First-principles data

| crystal | theory | remark | dTS(ad–Cu), shortest, lowest-barrier hop [Å] | elevation above the unadsorbed surface's outermost atom at the activated state of the easiest hop [Å] | atoms-in-molecules (AIM) charge at the saddle point of the minimum-barrier hop [e] | abs(μ_spin) on the adatom (Hirshfeld, easiest-hop saddle) [Bohr magnetons] |
|---|---|---|---|---|---|---|
| single Co adatom on Cu(100) with Pt in a quarter of its top layer | r²SCAN+rVV10 | the added element's arrangement is assumed | 2.27 | 1.69 | 0.30 | 2.14 |